r2SCAN + spin-orbit coupling run on Na2CaGe (Pmmn) finished: valence spin splitting = 0.00 meV, valence spin splitting coefficient α = 0.00 eV Å, conduction spin splitting = 0.00 meV, conduction spin splitting coefficient α = 0.00 eV Å
r2SCAN + spin-orbit coupling run on Sn2(SO4)3 (P-1) finished: valence spin splitting = 0.00 meV, valence spin splitting coefficient α = 0.00 eV Å, conduction spin splitting = 0.00 meV, conduction spin splitting coefficient α = 0.00 eV Å
r2SCAN + spin-orbit coupling run on TlCuZrSeS2 (Cmcm) finished: valence spin splitting = 0.00 meV, valence spin splitting coefficient α = 0.00 eV Å, conduction spin splitting = 0.00 meV, conduction spin splitting coefficient α = 0.00 eV Å
r2SCAN + spin-orbit coupling run on magnesium hydroxide fluoride (Pnma) finished: valence spin splitting = 0.00 meV, valence spin splitting coefficient α = 0.00 eV Å, conduction spin splitting = 0.00 meV, conduction spin splitting coefficient α = 0.00 eV Å
r2SCAN + spin-orbit coupling run on Rb2TlSb (P2_1/m) finished: valence spin splitting = 0.00 meV, valence spin splitting coefficient α = 0.00 eV Å, conduction spin splitting = 0.00 meV, conduction spin splitting coefficient α = 0.00 eV Å
r2SCAN + spin-orbit coupling run on Sr3SbBO3 (P63/mmc) finished: valence spin splitting = 0.00 meV, valence spin splitting coefficient α = 0.00 eV Å, conduction spin splitting = 0.00 meV, conduction spin splitting coefficient α = 0.00 eV Å
r2SCAN + spin-orbit coupling run on KNa2TlCl4 (P2/m) finished: valence spin splitting = 0.00 meV, valence spin splitting coefficient α = 0.00 eV Å, conduction spin splitting = 0.00 meV, conduction spin splitting coefficient α = 0.00 eV Å
r2SCAN + spin-orbit coupling run on germanium(IV) oxide (R32) finished: valence spin splitting = 0.00 meV, conduction spin splitting = 0.00 meV